DFT results

CaYS2, (110) film, about 11 Å thick ({100} on the underlying cubic axes), with Ba for the outermost Ca / AM05 (remark: doubtful: the pseudopotential, basis or grid may have caused an error) / N(E) within ~0.2 eV of EF 0.468 states/eV per atom
PdAu2Sn6, (100) film, slab thickness of about 10 Å, surface indexed in the ordered cell / r2SCAN (remark: doubtful) / N(E) within ~0.2 eV of EF 0.470 states/eV per atom
Gd2Au2Sn in P4/mbm, No. 127 / HSE03 / N(E) within ~0.2 eV of EF 0.394 states/eV per atom / spin polarization around the Fermi energy -1.67 % / largest atomic spin magnetic moment 7.123 μ_B
Ba2Au in Fd-3m, (001) surface, 9.9 Å film / PBEsol / N(E) within ~0.2 eV of EF 0.943 states/eV per atom
VNiGe in P2_1/m, No. 11, (010) surface, film thickness 6.1 Å / r2SCAN / N(E) within ~0.2 eV of EF 0.902 states/eV per atom
PtPd6Au2 in C2/m, No. 12, (001) surface, film thickness 15.8 Å / r²SCAN+SOC / N(E) within ~0.2 eV of EF 1.460 states/eV per atom
ZrTiS2Se2 in P2/m, No. 10, sheet, 2 monolayers / rev-vdW-DF2 / N(E) within ~0.2 eV of EF 0.119 states/eV per atom
Nb5Ru6Pd in Immm, (001) surface, 19.1 Å film / vdW-DF2 / N(E) within ~0.2 eV of EF 0.748 states/eV per atom
AgSnBi in I4mm, No. 107 / LDA / N(E) within ~0.2 eV of EF 0.469 states/eV per atom
NbPtPd4 in Cmmm, No. 65, (100) surface, film thickness 3.9 Å / rev-vdW-DF2 / N(E) within ~0.2 eV of EF 1.003 states/eV per atom
MnFe2F8 in I-42m, No. 121, (101) surface, film thickness 8.7 Å / WC (remark: not the ground state) / N(E) within ~0.2 eV of EF 0.399 states/eV per atom / spin polarization around the Fermi energy -20.66 % / largest atomic spin magnetic moment 4.657 μ_B
Co3PtNi2, (001) film, approximately 10 Å thick / HSE06 (remark: doubtful: the run may have ended in a false, metastable or unconverged electronic or spin state) / N(E) within ~0.2 eV of EF 0.317 states/eV per atom / spin polarization around the Fermi energy -17.10 % / largest atomic spin magnetic moment 2.222 μ_B
MoAl in Fd-3m, No. 227, (001) surface, film thickness 9.3 Å / PBEsol (remark: doubtful) / N(E) within ~0.2 eV of EF 0.506 states/eV per atom
Y2ScAg in P4/mmm, No. 123 / EV93 / N(E) within ~0.2 eV of EF 1.536 states/eV per atom / average band velocity magnitude at EF 2.188 10⁵ m/s
PdFeOTe in P4/nmm, No. 129 / PBEsol+SOC / N(E) within ~0.2 eV of EF 0.741 states/eV per atom / largest atomic spin magnetic moment 2.863 μ_B / largest absolute orbital contribution to an atom's magnetic moment 0.034 μ_B
La3AuAl3Si2 in P-62m, No. 189, (10-10) surface, film thickness 18.7 Å / HISS / N(E) within ~0.2 eV of EF 0.359 states/eV per atom
NbCu2 in P6/mmm, (11-20) surface, 4.2 Å film / r²SCAN+SOC / N(E) within ~0.2 eV of EF 1.140 states/eV per atom
Bi2Te3-type In2Te3 / LDA / N(E) within ~0.2 eV of EF 0.335 states/eV per atom
CoNi2 in C2/c / r2SCAN / N(E) within ~0.2 eV of EF 0.890 states/eV per atom / spin polarization around the Fermi energy -69.10 % / largest atomic spin magnetic moment 2.010 μ_B
HfMoSi in P-62m, No. 189 / r²SCAN+SOC / N(E) within ~0.2 eV of EF 0.949 states/eV per atom
AuAg4 in R-3m, No. 166, (10-11) surface, film thickness 4.9 Å / vdW-DF-C09 / N(E) within ~0.2 eV of EF 0.270 states/eV per atom
Ti2NbCo, (110) film, thickness: approx. 8 Å, indexing: ordered cell, substitution: Ni for outermost Co / PBEsol / N(E) within ~0.2 eV of EF 1.303 states/eV per atom
HfRuGa in P-62m, No. 189 / TASK / N(E) within ~0.2 eV of EF 0.243 states/eV per atom
Sc5SeS5 in C2/m, (100) surface, 5.5 Å film / HSE06 / N(E) within ~0.2 eV of EF 0.285 states/eV per atom
Co4CuGa5 in P4/mmm, No. 123 / r2SCAN / N(E) within ~0.2 eV of EF 0.412 states/eV per atom / spin polarization around the Fermi energy 13.64 % / largest atomic spin magnetic moment 0.702 μ_B
ScRhPtZn in F-43m, No. 216, (110) surface, film thickness 4.4 Å / r2SCAN / N(E) within ~0.2 eV of EF 0.339 states/eV per atom
GaSn2Bi in I-42d, No. 122, (110) surface, film thickness 9.1 Å / PBEsol / N(E) within ~0.2 eV of EF 0.221 states/eV per atom
Cd2SSe in I4_1/amd, No. 141 / LDA / N(E) within ~0.2 eV of EF 0.293 states/eV per atom
RuPdP in F-43m, No. 216, (110) surface, film thickness 3.9 Å / PBEsol / N(E) within ~0.2 eV of EF 1.152 states/eV per atom
Ca2Mg3Ag in P63/mmc, (10-10) surface, 15.8 Å film / PBEsol / N(E) within ~0.2 eV of EF 0.735 states/eV per atom
Mo2C, (11-20) film, thickness ≈ 10 Å, Ti substituted for the outermost Mo / PBEsol / N(E) within ~0.2 eV of EF 0.732 states/eV per atom / spin polarization around the Fermi energy 0.38 % / largest atomic spin magnetic moment 0.030 μ_B
Ti6TaIn5 in Cmmm, No. 65, (010) surface, film thickness 13.1 Å / vdW-DF2 / N(E) within ~0.2 eV of EF 1.168 states/eV per atom